DFT results

DFT (r2SCAN) gives in-plane migration of the substitutional Zn plus Ru-site vacancy pair along the Σ3 (111)[1-10] symmetric tilt boundary of RuAl with the CsCl structure (remark: not checked against measurements) a defect segregation energy with respect to bulk RuAl (negative = bound) of -1.06 eV.
DFT (r2SCAN) predicts that diffusion of the Al vacancy along the coincidence interface of RuAl(110) with N-terminated TiN(111) (domain-matched at 13:21 surface unit cells, 11.3° twist, TiN carrying strains of 1.7% and -1.2%) (remark: this method missed its lab check; an idealized interface; not relaxed in its magnetic state) has a defect segregation energy with respect to bulk RuAl (negative = bound) of -2.05 eV.